At the rev-vdW-DF2 level, the reaction cyclo[C(CC)CHCHCCHCH]* → cyclo[C(CC)CCHCCHCH]* + H* on Ru(10-11) shows a C-H distance in the transition state (breaking bond) of 1.67 Å, a magnitude of the transition state's imaginary frequency (rigid slab) of 908 cm-1, a net Bader charge on the adsorbate in the transition state of -1.42 e and a zero-point correction to the forward barrier of -0.17 eV.